{"formula": "LiCuAg2Cl4", "sg": "Amm2", "xc": "PET-OMat-S+D3(BJ) (machine-learned potential)", "ΔE relative to the I4̄2m configuration [meV per atom]": -0.773}
{"formula": "monoclinic InMg₂NaSe₄", "sg": "C2", "xc": "PET-MAD-S 1.6+D3(BJ) (machine-learned potential)", "ΔE relative to the I4̄2m configuration [meV per atom]": 8.681}
{"formula": "monoclinic GaCd₂AgO₄", "sg": "C2", "xc": "BLYP", "remark": "doubtful: it includes the strain energy of another functional's geometry", "ΔE relative to the I4̄2m configuration [meV per atom]": 17.19}
{"formula": "Ag2CuSnTe4", "sg": "Ama2", "xc": "LDA", "remark": "doubtful: it includes the strain energy of another functional's geometry", "ΔE relative to the I4̄2m configuration [meV per atom]": 0.036}
{"formula": "monoclinic TiLi₂Ag₂S₄", "sg": "Cm", "xc": "PBEsol", "ΔE relative to the I4̄2m configuration [meV per atom]": -25.71}
{"formula": "tetragonal NbCsRb₂O₄", "sg": "I4̄", "xc": "MACE-MPA-0 (machine-learned potential)", "ΔE relative to the I4̄2m configuration [meV per atom]": 14.74}
{"formula": "orthorhombic In₄PAsSb₂", "sg": "Aem2", "xc": "PBEsol", "ΔE relative to the I4̄2m configuration [meV per atom]": -14.09}
{"formula": "Cu2CaGeTe4", "sg": "Aem2", "xc": "GAM", "remark": "doubtful: it includes the strain energy of another functional's geometry", "ΔE relative to the I4̄2m configuration [meV per atom]": 57.46}
{"formula": "monoclinic GaHg₂NaS₄", "sg": "C2", "xc": "HSE12s", "remark": "doubtful: it includes the strain energy of another functional's geometry", "ΔE relative to the I4̄2m configuration [meV per atom]": 23.98}
{"formula": "orthorhombic SnZnAg₂S₄", "sg": "Ama2", "xc": "r2SCAN50", "remark": "doubtful: it includes the strain energy of another functional's geometry", "ΔE relative to the I4̄2m configuration [meV per atom]": 14.10}
{"formula": "kesterite SnCdAg₂Se₄", "xc": "HSE06", "remark": "doubtful: it includes the strain energy of another functional's geometry", "ΔE relative to the I4̄2m configuration [meV per atom]": -7.516}
{"formula": "orthorhombic Hg₃CdS₄", "sg": "Amm2", "xc": "PET-OMAD-S (machine-learned potential)", "ΔE relative to the I4̄2m configuration [meV per atom]": -0.403}
{"formula": "ZnIn2SnSb4", "sg": "Pmm2", "xc": "PBEsol", "ΔE relative to the I4̄2m configuration [meV per atom]": 15.89}
{"formula": "orthorhombic CdAu₂GeTe₄", "sg": "Pmm2", "xc": "LDA", "remark": "doubtful: it includes the strain energy of another functional's geometry", "ΔE relative to the I4̄2m configuration [meV per atom]": 18.03}
{"formula": "monoclinic In₄AsSb₃", "sg": "Pc", "xc": "AM05", "remark": "doubtful: it includes the strain energy of another functional's geometry", "ΔE relative to the I4̄2m configuration [meV per atom]": 1.737}
{"formula": "monoclinic AlIn₃Sb₄", "sg": "Pc", "xc": "HSE06", "ΔE relative to the I4̄2m configuration [meV per atom]": 3.361}